First-principles data

With DFT (r2SCAN), we obtain for Au2Pd9Cr in I4/mmm, #139 (I4/mmm order with 56% unlike pairs) a volume of 15.3 Å³ per atom.
With DFT-LDA, we obtain for Al4CoLa in Cmcm, #63 (remark: doubtful: it includes the strain energy of another functional's geometry) an E_f of -0.51 eV per atom.
Calculations on AgZnBi in C2/m (-1.2% biaxial strain in the (010) plane) with hybrid DFT (HSE06) yield an electronic density of states near the Fermi level (within about 0.2 eV) of 0.220 states/eV per atom, a ΔE vs. the undeformed cell of 1.437 meV per atom and an average in-plane stress (σxx + σyy)/2 (tensile > 0) of -0.864 GPa.
With PET-OMat-S (machine-learned potential), we obtain for PbGe3C2 in P3m1 a stiffness matrix element C44 of 44.64 GPa, a Hill-averaged Poisson ratio of 0.253, a speed of sound (longitudinal, polycrystalline) of 4.447 km s⁻¹, a S-wave velocity of the polycrystalline material of 2.558 km s⁻¹ and an elastic-constant Debye temperature TD of 320.4 K.
Calculations on PdCo4 in R-3m, #166 with PBEsol+DMFT yield a maximum dynamically screened moment of a d shell in the paramagnetic state of 1.039 μB, a maximum short-time (τ = 0) d-shell moment of 1.704 μB and a quasiparticle mass renormalisation of 2.480.
Calculations on Al12NiCo in P-1, #2 (-1.2% uniaxial strain along [001]) with hybrid DFT (HSE06) yield a calculated Eg of 0.00 eV.
With LAK, we obtain for Ni2GeSi in P21, #4 (remark: doubtful: it includes the strain energy of another functional's geometry) an E_f of -0.09 eV per atom.
Calculations on Al6Ag2NiPt in Amm2, #38 with DFT (PBEsol) yield a volume of 14.9 Å³ per atom.
With DFT (r2SCAN), we obtain for Mg2Be4SeTe5 in Cm, #8 (at 2 GPa) a volume of 24.2 Å³ per atom.
With SevenNet-0 (machine-learned potential), we obtain for Sc5Co4Cu in P4/mmm a K0 of 128 GPa.
With hybrid DFT (HSE06), we obtain for InScNa2Cl6 in R3, #146 (+2.25% uniaxial strain along [1-100], other dimensions held) a calculated minimum direct band gap of 3.745 eV.
With DD-PBE0, we obtain for lanthanum yttrium oxide (LaYO3) in R-3, #148 (-1.5% biaxial strain in the (11-20) plane) a calculated Eg of 6.17 eV.
With non-SCC DFTB+LJ (tight binding), we obtain for phenanthrene (C14H10) (at 2 GPa) a calculated minimum direct band gap of 3.317 eV.
Calculations on SnS2O6 in P-3m1 with rev-vdW-DF2 yield an onset of the high-absorption region (α ≥ 10/μm) of 2.763 eV, a reflectance at 589 nm of 12.84 %, a refractive index at 589 nm of 2.117, a k (589 nm) of 0.000, a refractive index at 193 nm of 2.075 and a k (193 nm) of 0.812.
With DFT (r2SCAN), we obtain for Co5MoSi4 in P4/mmm, #123 (remark: doubtful) an E_f of -0.32 eV per atom.
With DFT (PBEsol), we obtain for MnIrCoSn in F-43m an E_f of -0.13 eV per atom.
Calculations on ZnMgLi2Na2Te4 in Cm, #8 (+1.2% uniaxial strain along [010]) with DFT (PBEsol) yield a directionally averaged hole effective mass (harmonic mean) of 0.506 m0, a ΔE vs. the undeformed cell of 0.490 meV per atom and a σ (uniaxial, tension positive) of 0.491 GPa.
Calculations on Cs2MoBr5I in I4mm (-2.25% biaxial strain in the (001) plane, other dimensions held) with DFT (PBEsol) yield an electronic density of states near the Fermi level (within about 0.2 eV) of 0.610 states/eV per atom, a spin polarisation of the electronic states near the Fermi level of 100 %, a highest spin magnetic moment among all atomic sites of 1.640 μB, a ΔE vs. the undeformed cell of 3.368 meV per atom and an average in-plane stress (σxx + σyy)/2 (tensile > 0) of -0.713 GPa.
Calculations on Cd5S4Te in I-4, #82 with DFT (PBEsol) yield a calculated Eg of 0.85 eV. As measured, CdS0.8Te0.2 (alloy) has an optical gap of 2.0 eV (film, direct allowed transition, Tauc plot).
Calculations on In3Cu8Ag in R3m, #160 with PET-OMat-S (machine-learned potential) yield a lowest zone-center optical phonon frequency (negative if imaginary) of 62.21 cm-1.
Calculations on Co5Hf4Y in P4/mmm, #123 with DFT (PBEsol) yield an electronic density of states near the Fermi level (within about 0.2 eV) of 0.972 states/eV per atom.
Calculations on CuPt-ordered In2AsSb (at 4 GPa) with MACE-MPA-0 (machine-learned potential) yield a volume of 30.5 Å³ per atom.
With DFT (r2SCAN), we obtain for CuSi in Immm, #71 an electronic density of states near the Fermi level (within about 0.2 eV) of 0.242 states/eV per atom and a mean Fermi speed of 8.613 10⁵ m/s.
With DFT (r2SCAN), we obtain for Co2YCaSi in Imm2, #44 a mass density of 5.077 g/cc, a mean distance to the closest neighbouring atom of 2.515 Å, a cell length a of 3.746 Å, a b-axis lattice constant of 5.480 Å, a lattice parameter c of 8.761 Å and a mean bond length between the Si site and its 4 nearest neighbours of 2.271 Å.